[r2SCAN meta-GGA] Pd₄GeSi in P4/mmm, #123: density ρ = 9.165 g/cc, mean NN distance = 2.471 angstrom, a-axis length = 3.959 angstrom, lattice constant c = 6.083 angstrom, ⟨d_NN⟩ (Pd site, 4-fold coordination) = 2.497 angstrom